DFT results

formula  space group  system  functional  mean distance to the closest neighbouring atom [Å]  film thickness t from the outermost nuclear positions [Å]  min. internuclear distance [Å]
monoclinic Ti4AlSb  C2/m, monoclinic  (110) surface plane, 3.4 Å film  r2SCAN  2.627  2.000  2.529